When the noncentrosymmetric orthorhombic Pca2₁ polymorph of Hf0.5Zr0.5O2 ((011) film, -2% epitaxial strain, one Hf16Zr16O64 SQS supercell) is calculated with r2SCAN+rVV10, the mean polar displacement of the anions from their fluorite sites is 0.296 Å.
When the noncentrosymmetric orthorhombic Pca2₁ polymorph of ZrO2 ((011) layer biaxially strained by -1%) is calculated with r2SCAN+rVV10, the mean polar displacement of the anions from their fluorite sites is 0.295 Å.